First-principles data

At the r²SCAN+rVV10 level, rearranged fluorinated hex-La2O3(0001) carrying F and 0.8 adsorbed HF per nm² (surface area of 1.20 nm² per cell) (remark: a rebuilt layer, which a real surface needn't reach; from a provisional projection) shows an average ICOHP(F–La) (added F bound to 4 La, one or more of which sit over 0.6 Å above it) of -2.20 eV and an average F-La bond order (ICOBI) for added F bonded to 4 La (at least one of them more than 0.6 Å above the F) of 0.24.